{"formula": "zircon-type ZrSiO4", "case": "defect pair of an interstitial hydrogen atom and yttrium substituting for zirconium, charge -1, spin 1/2, about C1 symmetry, nucleus: O with 1 H at 0.98 Å, 1 Si at 1.68 Å, 1 Zr at 2.33 Å and 1 Y at 2.50 Å, 2.33 Å from the atom with the most spin", "xc": "r²SCAN on HSE06 geometries", "remark": "this charge is never the stable one; in a test radical the isotropic part was over 25% off the all-electron value", "¹⁷O isotropic hyperfine coupling constant [MHz]": 1.47, "A_dip(¹⁷O) (A∥ = A_iso + 2A_dip) [MHz]": -0.78}
{"formula": "Ge(100)-(2×1) with one SH and one H on each dimer, all SH on the same side of the dimer row", "case": "etch step (*Ge)2(*GeH)Ge(SH) + H2O(g) → (*Ge)(*GeH)Ge(OH)(SH) + *GeH (H2O breaking the Ge-Ge back bond), site Ge starting with bonds to S at 2.26 Å and to Ge at 2.45, 2.46, 2.50 Å, 1.28 nm² cell", "xc": "transition-state theory on rev-vdW-DF2//r²SCAN+rVV10", "remark": "r2SCAN+rVV10 missed its lab check on barriers", "base-10 logarithm of the forward rate per unoccupied site in s⁻¹, from the gas at 1 Torr, 25 °C": -18.0, "base-10 logarithm of the forward rate per unoccupied site in s⁻¹, from the gas at 1 Torr, 250 °C": -9.5, "base-10 logarithm of the forward rate per unoccupied site in s⁻¹, from the gas at 1 Torr, 600 °C": -4.9, "log10 of the rate constant (s⁻¹) from the adsorbed state at 25 °C": -13.5, "log10 of the rate constant (s⁻¹) from the adsorbed state at 250 °C": -2.6, "log10 of the rate constant (s⁻¹) from the adsorbed state at 600 °C": 3.2}
{"formula": "rupture of the Ge–H bond in GeH(GeH3)2-H (a cluster representing germanium) on reaction with NH2O⁻ in aqueous medium", "case": "1 M etchant, 3 more waters treated explicitly, associative channel", "xc": "ωB97M-V/SMD//B3LYP-D4", "remark": "this method missed its lab check", "ΔE_elec of the reactant complex vs. separated reactants [kJ/mol]": -25.9, "relative electronic energy of the adduct intermediate (separated reactants set to zero) [kJ/mol]": 20.6, "electronic energy of the second transition state relative to the separated reactants (Ge-H breaks and 2 H transfers) [kJ/mol]": 77.3, "ΔE_elec of the product complex vs. separated reactants [kJ/mol]": -8.7}
{"formula": "SnSSe on PtSe2 with the Se plane at the interface (Se-Sn-S upward), AbC AbC stacking", "case": "stacking notation starts at the bottom, capitals mark anions, common in-plane lattice imposed on the layers", "xc": "r²SCAN+rVV10", "remark": "not checked against measurements", "VB maximum position w.r.t. the vacuum above the slab (at 0.34 of the Γ→K segment) [eV]": -6.070, "layer-resolved VBM weight (layer 1, numbered bottom to top) [%]": 86, "layer-resolved VBM weight (layer 2, numbered bottom to top) [%]": 14, "M-valley conduction band edge E_c relative to the vacuum level on the upper side [eV]": -5.331, "proportion of the conduction-band-edge state localised in layer 1 from the bottom [%]": 6, "proportion of the conduction-band-edge state localised in layer 2 from the bottom [%]": 94}
{"formula": "a-Al2O3/bixbyite In2O3(001)", "case": "O atom (bonded to 1 H at 0.98 Å, 1 Fe at 2.18 Å and 2 In at 2.32 to 2.37 Å; bonded to the added H and Fe; 4.5 Å into the bixbyite In2O3 from the interface) at Fe on In's site with added H (charge +1; spin moment 5 μB; 3.8 Å into the bixbyite In2O3 from the interface) in a stack", "xc": "r²SCAN ΔSCF on HSE06 geometries", "remark": "atoms' shifts narrowly missed their lab check; one small model of the interface; the mean of any spin-split line", "O 1s core-level shift relative to the same atom in the defect-free structure [eV]": 1.93}
{"formula": "a-InGaZnO4 (6.9 OH/nm²)", "case": "band of the O-H stretch of hydrogen-bonded OH bonded to Ga and In (one mode per cell) at the reacting site before the step O-SiH2(NHtBu)* + H2O → O-SiH2(OH)* + tBuNH2 (earlier: SiH2(NHtBu)2 binds at O-H and loses NHtBu as tBuNH2), cell area 1.2 nm²", "xc": "rev-vdW-DF2", "remark": "such values missed their lab check in r2SCAN+rVV10; one small patch, and a learned potential made the glass", "harmonic vibrational frequency [1/cm]": 3005}
{"formula": "GaN(0001), with NH2 on three in four of the top Ga atoms and NH3 on the rest", "case": "etch step *Ga + *NH2 + HI(g) → *Ga-I + NH3(g) (HI turning NH2 into NH3), 1.05 nm² cell", "xc": "transition-state theory on HSE06-D3(BJ)//r²SCAN+rVV10", "remark": "not checked against measurements; a higher saddle may lie on the way; the polar slab has an unscreened field; the saddle covers only a later part of the step; the saddle may be that of another motion", "base-10 logarithm of the forward rate per unoccupied site in s⁻¹, from the gas at 1 Torr, 25 °C": 0.7, "base-10 logarithm of the forward rate per unoccupied site in s⁻¹, from the gas at 1 Torr, 250 °C": 0.8, "base-10 logarithm of the forward rate per unoccupied site in s⁻¹, from the gas at 1 Torr, 600 °C": 0.9, "log k (k in s⁻¹) for barrier crossing from the initial state at 25 °C": -7.6, "log k (k in s⁻¹) for barrier crossing from the initial state at 250 °C": 0.8, "log k (k in s⁻¹) for barrier crossing from the initial state at 600 °C": 5.2}
{"formula": "CoSi2", "sg": "Fm-3m", "case": "(111) cleavage through a layer of substitutional C on Si sites, fluorite lattice, C sheet at 2.05 per nm² = 1 per 4 2D primitive cells, neutral cell, interplanar spacing at the cut 1.53 Å, Si termination on both cleaved faces", "xc": "DFT-r2SCAN", "remark": "r2SCAN probably overstates the clean faces' magnetism", "cohesive stress at a rigid separation of 0.25 Å [GPa]": 27.8, "cohesive stress at a rigid separation of 0.45 Å [GPa]": 31.6, "cohesive stress at a rigid separation of 0.65 Å [GPa]": 28.4, "cohesive stress at a rigid separation of 0.9 Å [GPa]": 21.5, "cohesive stress at a rigid separation of 1.4 Å [GPa]": 9.47, "cohesive stress at a rigid separation of 2.2 Å [GPa]": 2.62}
{"formula": "hydroxylated α-Al2O3(0001), with 15.3 bridging OH per nm²", "case": "reaction O-H* + Al(iPr)3 → O-Al(iPr)2* + C3H8 (first ligand exchange), 1.37 nm² supercell", "xc": "r²SCAN+rVV10", "remark": "not checked against measurements", "reactant adsorption energy (negative if bound) [eV]": -1.69, "reaction energy from separated reactants to separated products [eV]": -2.83, "net energy change from isolated reactants to isolated products at the most favorable site examined [eV]": -3.02, "reaction energy ΔE from non-interacting reactants to adsorbed products, desorption not included [eV]": -3.26, "energy required to desorb the gaseous product [eV]": 0.42}
{"formula": "Ti", "sg": "P6_3/mmc", "case": "substitutional lithium impurity", "xc": "PBEsol on r²SCAN geometries", "remark": "not checked against measurements", "dissolution energy of Li, referenced to bulk Li [eV]": 0.92}
{"formula": "a single Ge adatom on bare ZrN(100)", "xc": "r²SCAN+rVV10", "remark": "the program warned about an electronic state", "adatom–Zr bond length (shortest) at the lowest-barrier diffusion transition state [Å]": 2.69, "transition-state height above the clean surface's topmost atom, for the lowest-barrier hop [Å]": 2.06, "Bader charge at the transition state of the lowest-barrier hop [e]": -0.48, "unsigned Hirshfeld spin moment of the adatom in the transition state for the easiest hop [Bohr magnetons]": 0.00}
{"formula": "cyclo[CCHCHCHCH] adsorbed on Ni-terminated δ-Ni2Si(100) (axes b < a < c) precovered with 15.3 Si per nm²", "case": "surface cell area 1.05 nm²", "xc": "rev-vdW-DF2", "d(C_ads–Si_surf), shortest [Å]": 1.88, "length of the longest C-C bond within the adsorbed species [Å]": 1.50, "longest C-H bond length in the adsorbate [Å]": 1.10}
{"formula": "In-Zn-O in the amorphous phase (In:Zn at. ratio 2:1)", "case": "In atom (bonded to 5 O; to 6 O without the defect; 2.60 Å from the defect) at an O vacancy (charge +2; the missing O was bonded to 3 In and 1 Zn; nearest metals Zn at 2.0 Å, In at 2.4 Å, In at 2.5 Å, In at 2.6 Å and In at 3.3 Å)", "xc": "LAK on r²SCAN geometries", "remark": "such values missed their lab check, which had only other elements; a learned potential made the glass", "¹¹⁵In NQCC (C_Q) [MHz]": 364}
{"formula": "diffusion of the pair of substitutional Cl and a vacancy on Ru sites along the coincidence interface of RuAl(110) with O-terminated α-quartz SiO2(0001)", "case": "surface cell ratio 10:6, misorientation 0°, ε1 = 1.1% and ε2 = -1% in SiO2", "xc": "DFT-r2SCAN", "remark": "this method missed its lab check; an idealized interface; the host has moments that may be an artifact; not relaxed in its magnetic state; the interface was relaxed in a higher electronic state", "segregation energy referenced to the identical defect in bulk RuAl (negative values favor segregation) [eV]": -7.40}
{"formula": "hydroxyl-covered monoclinic ZrO2(001) with a bridging OH density of 7.5 × 10¹⁴ cm⁻²", "case": "N atom (in C6H17HfN2O; bonded to 2 C and Hf; one of 2 alike) of the adsorbed product of the step O-Hf(NEtMe)3* + H2O → O-Hf(NEtMe)2(OH)* + HNEtMe (earlier: Hf(NEtMe)4 binds at O-H and loses NEtMe as HNEtMe), θ = 0.93 nm⁻²", "xc": "PBEsol ΔSCF on r²SCAN+rVV10 geometries", "remark": "its lab check passed, but had no case like this; the product may have lower forms", "N 1s BE (vs. E_vac of the adsorbate-free surface, one-point calibration to experiment) [eV]": 402.30}
{"formula": "Si-N bond-breaking reaction in wet etching of silicon nitride (modeled as a Si(NH2)(OH)2-N(SiH3)2 cluster) by aqueous HF2⁻ with NH4⁺", "case": "associative mechanism, 3 additional explicit waters, preformed etchant complex at 1 mol/L", "xc": "ωB97M-V/SMD//B3LYP-D4", "remark": "this method missed its lab check", "Gibbs free energy of the third intermediate (adduct) relative to the separated reactants at 25 °C [kJ/mol]": -14.3, "Gibbs free energy of the fourth transition state (Si-N bond cleavage) relative to the separated reactants at 25 °C [kJ/mol]": -7.3, "free energy of the product complex with respect to the isolated reactants at 25 °C [kJ/mol]": -48.3}
{"formula": "the gas-phase ligand exchange Ni(Me-amd)2 + BH3 → NiH(Me-amd) + BH2N(C(CH3)(NCH3))(CH3)", "case": "Me-amd: N,N'-dimethylacetamidinate", "xc": "r²SCAN-D4//ωB97X-D3(BJ)", "remark": "not checked against measurements; spin-contaminated", "ΔH_TS (298 K, singlet, step 1 of 2, vs. separated reactants) [kJ/mol]": -123.4}
{"formula": "amorphous HfO2 surface with an OH density of 6.7 nm⁻²", "case": "reaction O-H* + ZnEt2 → O-ZnEt* + C2H6 (first ligand exchange), 1.19 nm² surface cell", "xc": "transition-state theory on HSE06-D3(BJ)//r²SCAN+rVV10", "remark": "r2SCAN+rVV10 missed its lab check on barriers; one patch of a glass that a learned potential made", "log10 of the rate in s⁻¹ per unoccupied site for gas-phase reactant at 1 Torr crossing the barrier at 300 °C": 4.3, "log10 of the rate in s⁻¹ per unoccupied site for gas-phase reactant at 1 Torr crossing the barrier at 400 °C": 3.6, "log10 of the rate constant in s⁻¹ from the adsorbed state at 100 °C": 4.3, "log10 of the rate constant in s⁻¹ from the adsorbed state at 200 °C": 6.1, "log10 of the rate constant in s⁻¹ from the adsorbed state at 300 °C": 7.2, "log10 of the rate constant in s⁻¹ from the adsorbed state at 400 °C": 8.0}
{"formula": "the aqueous oxidation of the Si-Si bond of Si(OH)3-SiH(SiH3)2 (a cluster model of silicon) by peracetic acid", "case": "3 further explicit waters, etchant at 1 mol/L, multistep oxidation", "xc": "ωB97M-V/SMD//B3LYP-D4", "remark": "this method missed its lab check", "contribution of the gas-phase electronic energy to Δ‡G at T = 25 °C [kJ/mol]": -3.2, "solvation contribution to the Gibbs free energy of activation (implicit solvent, 25 °C) [kJ/mol]": 5.5, "ΔZPVE term in ΔG‡ (25 °C) [kJ/mol]": 7.5, "thermal enthalpy correction to ΔG‡ (excluding ZPE) at 25 °C [kJ/mol]": -1.8, "−TΔS‡ at 25 °C [kJ/mol]": 60.4}
{"formula": "Si(110), with one H on each top Si atom, then modified (added HF: 4.8 per nm²)", "case": "recoil ejection of SiF3 from the surface, kick along the outward normal to the group SiF3 as a whole, which has 1 Si-Si bond to the surface and whose Si lies 1.43 Å below the highest atom, 1.25 nm² cell at 0 K, one trajectory after a recoil of 5.905 eV", "xc": "r²SCAN molecular dynamics", "displacement of the most displaced slab atom as the departing SiF3 clears the surface [Å]": 0.91}
{"formula": "bare W(100)", "case": "one impact of a neutral 25 eV He atom, incident along the normal, on a line that passes 1.86 Å from W at the top and 1.91 Å from W at the top, slab at 0 K, depths below the host's highest atom, negative above it", "xc": "r²SCAN molecular dynamics", "remark": "one trajectory, not a mean", "potential energy change ΔV at 276.2 fs along the trajectory [eV]": 14.70}
{"formula": "gaseous InH2(tBu)", "case": "name: (tert-butyl)dihydridoindium", "xc": "binary-encounter-Bethe (BEB) theory on G0W0 levels//ωB97X-D3(BJ)", "remark": "not checked against measurements", "⟨σ_ion v⟩ for Maxwellian electrons at kT_e = 2 eV [m³/s]": 5.3e-16, "⟨σ_ion v⟩ for Maxwellian electrons at kT_e = 3 eV [m³/s]": 4e-15, "⟨σ_ion v⟩ for Maxwellian electrons at kT_e = 5 eV [m³/s]": 2.5e-14, "⟨σ_ion v⟩ for Maxwellian electrons at kT_e = 10 eV [m³/s]": 1.2e-13}
{"formula": "gaseous AsH2(iPr)", "case": "name: isopropylarsine", "xc": "binary-encounter-Bethe (BEB) theory on G0W0 levels//ωB97X-D3(BJ)", "remark": "not checked against measurements", "energy of the electron-impact ionisation cross-section maximum [eV]": 66}
{"formula": "a-InGaZnO (In:Ga:Zn = 3:2:1)", "case": "nearest metal to an H on metal at an O vacancy holding two H (charge 0)", "xc": "HSE06 ΔSCF on r²SCAN geometries", "remark": "not checked against measurements; a learned potential made the glass", "mean In 3d core-level binding-energy shift over 6 In sites (relative to the In mean in the defect-free film) [eV]": -0.09, "minimum In 3d core-level binding-energy shift over 6 In sites (relative to the In mean in the defect-free film) [eV]": -0.74, "shift in In 3d core-electron binding energy (ΔCEBE) from the In average of the film without defects, maximum of 6 indium sites [eV]": 0.66, "1-standard-deviation spread of the In 3d XPS chemical shift over the 6 sites at which that atom is indium [eV]": 0.47}